Computed values

compound; space group; system; functional; theoretical minimum direct energy gap [eV]
Ag2SrCdCl6; R3; -; HSE06; 3.758
Al2PSb; R3m; -1.2% (0001) biaxial strain; HSE06; 1.128
Zr2PtNiGe2; P-4m2; -; r²SCAN; 0.844
Ga4Te3Se; Pm; -; GLLB-SC; 1.075
Mg2CdS3; Cc; -; HSE06; 3.589
Na2ScSbSe4; P2/m; -; MS0; 1.497
Cu2ZnSnS3Se; P1; under uniaxial strain of +2% in the [010] direction; HSE06; 1.169
Cu2ZnZrSe4; I-42m; -; HSE06; 1.803